First-principles data

Formula  Space group  Case  Method  Surface energy per unit area [J m-2]
monoclinic In5GaP6 (100) surface  C2, No. 5  6.2 Å film  SevenNet-0 (machine-learned potential)  0.54